First-principles data

SevenNet-0 (machine-learned potential) predicts that Mn2Fe2Ni (I4mm) (-0.5% uniaxial strain along [001]) (remark: without LO-TO splitting) has an ω$_{max}$(Γ) of 412 1/cm. DFT-r2SCAN predicts that Pb$_{5}$SSe$_{2}$Te$_{2}$ (R3m) (remark: without LO-TO splitting) has an ω$_{max}$(Γ) of 196 1/cm. DFT-PBEsol predicts that CaSc$_{2}$HfO$_{6}$ (R-3) (remark: without LO-TO splitting) has an ω$_{max}$(Γ) of 633 1/cm. DFT-HSE06 predicts that Cu$_{2}$In (Cmcm) (+1.5% biaxial strain in the (001) plane, other dimensions held) (remark: without LO-TO splitting) has an ω$_{max}$(Γ) of 195 1/cm. DFT-r2SCAN gives Sr$_{2}$TaNbF$_{14}$ (Pm) (+1.5% biaxial strain in the (001) plane) (remark: without LO-TO splitting) an ω$_{max}$(Γ) of 654 1/cm. DFT-PBEsol gives ordered AlP$_{0.75}$As$_{0.25}$ (I-42m) (-1.2% uniaxial strain along [001]) (remark: without LO-TO splitting) an ω$_{max}$(Γ) of 430 1/cm. DFT-HSE06 predicts that GeS$_{2}$ (germanium disulphide) (P3$_{1}$21) (+1.5% biaxial strain in the (0001) plane) (remark: without LO-TO splitting) has an ω$_{max}$(Γ) of 418 1/cm. DFT-HSE06 predicts that LaAuZnGa$_{2}$ (I-4m2) (remark: without LO-TO splitting) has an ω$_{max}$(Γ) of 228 1/cm. DFT-PBEsol predicts that CdMg$_{4}$S$_{4}$Se (I-4m2) (-4.5% biaxial strain in the (110) plane) (remark: without LO-TO splitting) has an ω$_{max}$(Γ) of 389 1/cm. DFT-HSE06 predicts that TaNi$_{2}$Al (P4/mmm) (remark: without LO-TO splitting) has an ω$_{max}$(Γ) of 312 1/cm. DFT-PBEsol predicts that Ta2Ru3IrAl2 (P4mm) (remark: without LO-TO splitting) has an ω$_{max}$(Γ) of 358 1/cm. rVV10 gives Ca$_{2}$LaP$_{2}$ (R-3m) (remark: without LO-TO splitting) an ω$_{max}$(Γ) of 277 1/cm.